formula  symmetry  functional  result  observed
CePtSi₂  Cmcm, orthorhombic  r2SCAN meta-GGA  calculated density 8.53 g/cm³; energy above the lowest-energy combination of other phases -20 meV per atom; atomisation energy per atom 5.82 eV per atom; total density of states (TDOS) at E_F 0.65 per eV per atom  -
TaNb2SiB  Pmc21  DFT (PBE)  V/N 14 Å³/atom  -
Cs₂TiTe₃  Cmcm, orthorhombic  r2SCAN+rVV10  computed VBM–CBM gap 0.7 eV  -
SrAl₂O₄  I4̄, tetragonal  r2SCAN meta-GGA  calculated density 3.34 g/cm³; atomisation energy per atom 6.17 eV per atom  -
CsBaBr₃  R3c, rhombohedral  r2SCAN+rVV10  calculated density 3.73 g/cm³; energy above the lowest-energy combination of other phases 85 meV per atom; atomisation energy per atom 3.77 eV per atom  CsBaBr3 (phase not stated): density = 3.8 g/cm³ (single crystal, Eu-doped)
ordered Cs₀.₅K₀.₅CaF₃  Cmmm, orthorhombic  r2SCAN0  net magnetization 0.0 μB/atom  -
LiMn₂FeO₄  Pmn2₁, orthorhombic  r2SCAN meta-GGA  formation energy from the elements -1.9 eV per atom  -
KAgBi₂O₄  C2/m, monoclinic  r2SCAN meta-GGA  net magnetization 0.0 μB/atom  -